Computed values

Au3Al2 (R-3m), neutral Au interstitial, 35-atom cell, Au-rich
functional: MACE-MPA-0 (machine-learned potential)
E_f: 0.66 eV

InGaAl4P6 (P3m1), neutral Al-on-In antisite, 48-atom cell, from the pure elements
functional: HSE06
remark: doubtful: it includes the strain energy of another functional's geometry
E_f: -1.06 eV

MgCd5Te6 (R3, no. 146), neutral v_Cd (site 3 of 3), 24-atom cell, chemical potentials of the pure elements
functional: r²SCAN
E_f: 3.16 eV

Rh3CoNi3Al7 (P1, no. 1), neutral Ni_Al (site 4 of 7), 28-atom cell, chemical potentials of the pure elements
functional: AM05
remark: doubtful: it includes the strain energy of another functional's geometry
E_f: 1.46 eV

NiAgIn4 (P4/mmm, no. 123), neutral Ni_Ag, 24-atom cell, chemical potentials of the pure elements
functional: PBEsol
E_f: -0.27 eV

SrSi2 (R-3m, no. 166), neutral v_Si (site 1 of 2), 24-atom supercell, Si-rich conditions
functional: HSE06
remark: doubtful: it includes the strain energy of another functional's geometry
E_f: 2.44 eV

Zn8SeTe7 (P3m1, no. 156), neutral v_Te (site 1 of 7), 48-atom cell, chemical potentials of the pure elements
functional: PBEsol
E_f: 3.12 eV

Ag2PbSnCl6 (R3), neutral Ag-on-Cl antisite (site 2 of 2), 30-atom cell, from the pure elements
functional: LDA
remark: doubtful: it includes the strain energy of another functional's geometry
E_f: 3.25 eV

Ru4Zn2GaGe (P4/mmm, no. 123), neutral Ge_Ru, 32-atom cell, chemical potentials of the pure elements
functional: PET-OMat-S (machine-learned potential)
E_f: 0.72 eV

NbW3Se7Te (P3m1, no. 156), neutral v_W (site 2 of 3), 48-atom cell, chemical potentials of the pure elements
functional: r²SCAN+rVV10
E_f: 3.20 eV

K2HN3C3O3 (Cmcm, no. 63), neutral H_i, 24-atom cell, chemical potentials of the pure elements
functional: SevenNet-0+D3(BJ) (machine-learned potential)
remark: doubtful
E_f: 0.00 eV

Au4Ag7Sb (C2/m), neutral Ag vacancy (site 2 of 4), 36-atom cell, from the pure elements
functional: r²SCAN
E_f: 0.66 eV

KCuS (P63/mmc), neutral K vacancy, 24-atom cell, from the pure elements
functional: PBEsol
E_f: 1.54 eV

YCo4Ga8 (I4/mmm), neutral Ga vacancy (14-fold site), 26-atom cell, from the pure elements
functional: PET-OMat-S (machine-learned potential)
E_f: 0.96 eV

GaB4P5 (R3m), neutral B vacancy (site 3 of 4), 40-atom cell, from the pure elements
functional: r²SCAN
E_f: 3.54 eV

Zn2CrAl3O8 (R-3m, no. 166), neutral Cr_Zn, 28-atom cell, chemical potentials of the pure elements
functional: PBEsol
E_f: 1.71 eV